Ru4BeSn7 in Imma, large pair separation; TM; density of states N(E) averaged over approximately EF ± 0.4 eV 0.639 states/eV per atom
CoNiAs in Pnma, neutral As-on-Co antisite, 24-atom cell; HSE06 hybrid DFT; density of states N(E) averaged over approximately EF ± 0.4 eV 0.370 states/eV per atom